Computed values

We ran DFT (r2SCAN) on Y₃GaSi₃ (#44) and found that its formation energy is -0.81 eV per atom.
We ran r2SCAN+rVV10 on NaSn2S3 (Immm) and found that its formation energy is -0.73 eV per atom.
When Ag₃SiTe₄(001) (#121) is calculated with the study of adsorption in HSE06 (starting from r2SCAN+rVV10's structures), the adsorption energy of S by HSE06 is 0.71 eV.
When Au₂Ga₂Sb (#194) is calculated with DFT (r2SCAN), the bulk modulus is 88 GPa.
We ran DFT (r2SCAN) on the (116) surface of Zn4BeS5 (I-4m2) and found that its surface energy is 0.66 J/m².
We ran DFT (r2SCAN) on Mn₃Pd₇(510) (#12) and found that its adsorption energy of whole CH4 in r2SCAN is -0.11 eV.
When chalcopyrite MgGeP₂ is calculated with DFT (r2SCAN), the formation energy is -0.40 eV per atom.
We ran r2SCAN+rVV10 on TlPbCuAs2S5 (P-1) and found that its net magnetic moment is 0.00 μB per atom.